Computed values

When RbCaSbI₆ in #149 is calculated with MACE-MPA-0 (machine-learned potential), the ΔH_f is -1.21 eV/atom. When Ag₂CdZn₃Ga₂S₈ in #1 is calculated with r2SCAN+SOC (remark: doubtful: it includes the strain energy of another functional's geometry), the ΔH_f is -0.80 eV/atom. We ran optB88-vdW on TiNiCuAl in P-6m2 and found that its ΔH_f is -0.42 eV/atom. When VRuAs in F-43m is calculated with PET-OMAD-S (machine-learned potential), the ΔH_f is -0.33 eV/atom. When intermetallic NbCu₃ in #221 is calculated with DFT-r2SCAN, the ΔH_f is 0.37 eV/atom. We ran DFT-PBEsol on zirconium titanium antimonide (ZrTiSb₂) in #166 and found that its ΔH_f is -0.48 eV/atom. When titanium platinum nitride (Ti₃PtN) in #47 is calculated with DFT-PBEsol, the ΔH_f is -1.18 eV/atom. When intermetallic MgScCu in #189 is calculated with vdW-DF3-opt1, the ΔH_f is -0.18 eV/atom.